Computed values

RPBE//r²SCAN+rVV10 run on AlN(10-10) surface passivated with one fluorine atom on every top-layer aluminum and one hydrogen atom on every top-layer nitrogen, etch step *AlF + *N + HF(g) + H2O(g) → *AlF-F + *N-H + H2O(g), where F is shared with Al (HF splitting its H-F bond over AlF and N, with H2O as the proton's relay), 0.93 nm² supercell (remark: not checked against measurements; a better way to the gas may need less) finished: overall barrier (largest rise from any state to a later one, desorption included) = 2.99 eV
DFT-r2SCAN run on diffusion of the pair of substitutional Sb and a vacancy on Si sites along the (112)[1-10] symmetric tilt grain boundary in C11b WSi2 (remark: not checked against measurements) finished: migration barrier (along [1-10]) = 3.24 eV, migration barrier (along [11-1]) = 4.41 eV, migration barrier in the easiest direction minus the bulk's = 2.18 eV, migration barrier in the easiest direction minus the bulk's, plus the segregation energy = -0.99 eV
optB88-vdW//rev-vdW-DF2 run on reaction Rh(EtCp)(cod)* → Rh(cyclo[C(CHCH3)CHCHCHCH])(cod)* + H* on Rh(100), cod: 1,5-cyclooctadiene (remark: the same calculation in rev-vdW-DF2 missed its lab check) finished: energy of the transition state relative to the gas-phase reactant = -1.66 eV
transition-state theory on HSE06-D3(BJ)//r²SCAN+rVV10 run on otherwise clean GaSb(110), reaction C2H5* + H* → C2H6(g) (recombinative desorption) at two top atoms that face each other across a trough (Ga-C2H5 and Sb-H), 1.58 nm² cell (remark: r2SCAN+rVV10 missed its lab check on barriers) finished: log10 of the rate constant of crossing the barrier in s⁻¹ (400 °C) = 5.0, log10 of the rate constant of crossing the barrier in s⁻¹ (550 °C) = 6.4, log10 of the rate constant of crossing the barrier in s⁻¹ (700 °C) = 7.4